According to TASK, the (100) facet of orthorhombic In₃P₂As (Pmn2₁) (10.5 Å film) has an electron affinity of 3.4 eV.

At the HSE06 level, the (10-10) facet of hexagonal Ni₃Ba (P6₃/mmc) (10.6 Å film) (remark: doubtful: it includes the strain energy of another functional's geometry) shows a surface energy of 1.3 J/m2.

According to HSE12s, an atomically thin sheet of monoclinic Sn₂MoHfSe₈ (C2/m) (2 layers) (remark: not the ground state) has a largest spin moment on one atom of 1.634 μB.

According to r2SCAN, a Rb substitutional on Sr (site 2 of 2) in trigonal RuTi₂Sr₃O₉ (P-3m1) (1 in 6) has a substitution energy of 3.8 eV.

According to r2SCAN, tetragonal Rh₆MnCr (P4/mmm) has a density of states within about 0.4 eV of the Fermi level of 1.099 states/eV per atom, a spin polarisation near the Fermi level of 29.14 % and a largest spin moment on one atom of 3.746 μB.

At the PET-OMAD-S (machine-learned potential) level, orthorhombic SnInAgSe₄ (Imma) shows a volume of 26 Å³/atom.

According to TM, an In substitutional on vanadium in L12 Rh₃V (1 in 8) has a density of states within about 0.4 eV of the Fermi level of 0.749 states/eV per atom.

According to r2SCAN, the (110) surface of BaPtIn2 (Cmcm) (8.4 Å film) has a density of states within about 0.2 eV of the Fermi level of 0.525 states/eV per atom.